First-principles data

HfRh2Zn in Fm-3m, on the lattice of HfAu2Zn
functional: HISS
theoretical energy gap: 0.0 eV

SrLaAg2As2 in P-3m1
functional: PET-OMat-S (machine-learned potential)
remark: without LO-TO splitting
highest optical phonon frequency at Γ: 184 1/cm

KRbAl2Si2 in P4mm
functional: r²SCAN
mean atomic volume: 26 Å^3/atom

HfW2TiSi4 in Pm
functional: r²SCAN
enthalpy of formation: -0.4 eV atom⁻¹

SnGe5 in Imm2
functional: WC
DOS near E_F (about ±0.2 eV): 0.038 states/eV per atom

Ba2CuO2F2 in I4/mmm, +3.6% shear strain between [110] and [001]
functional: GGA-PBEsol
remark: without LO-TO splitting
highest optical phonon frequency at Γ: 540 1/cm

thallium hexafluoroantimonate in C2/m, +0.5% biaxial strain in the (001) plane
functional: GGA-PBEsol
longest Sb–neighbour distance in the first coordination sphere: 1.910 Å

fluorite-type PtAl2 in Fm-3m, +2.4% uniaxial strain along [111]
functional: rev-vdW-DF2
wavenumber of the lowest-lying optical phonon at the Brillouin zone centre (negative if imaginary): 220.7 1/cm

RbK4CuSb2 in R-3m
functional: SevenNet-0+D3(BJ) (machine-learned potential)
c11: 30.94 GPa
c12: 12.71 GPa
c13: 8.88 GPa
c33: 36.72 GPa
c44: -0.84 GPa

SnGe2C in R3m
functional: vdW-DF-cx
mean atomic volume: 20 Å^3/atom

SnPb2SiO8 in P2/m
functional: r²SCAN
mean atomic volume: 12 Å^3/atom

Bi2Sb2SSeTe4 in Cm, +2% uniaxial strain along [001]
functional: MACE-MPA-0+D3(BJ) (machine-learned potential)
wavenumber of the lowest-lying optical phonon at the Brillouin zone centre (negative if imaginary): 42.08 1/cm

Hf2GaC in R-3m
functional: MS-PBEl
DOS near E_F (about ±0.2 eV): 0.259 states/eV per atom
average band velocity magnitude at E_F: 6.386 10⁵ m/s

Mn3Ru in Pm-3m
functional: r²SCAN
remark: doubtful: a missing or small moment may come from starting with too little spin, or none
mean atomic volume: 11 Å^3/atom

AgCuZnPbSe4 in I-4
functional: r²SCAN
wavenumber of the lowest-lying optical phonon at the Brillouin zone centre (negative if imaginary): 41.25 1/cm

AgY2ScC in P4/mmm, on the lattice of MgY2ScC
functional: r2SCAN+SOC
DOS near E_F (about ±0.2 eV): 1.083 states/eV per atom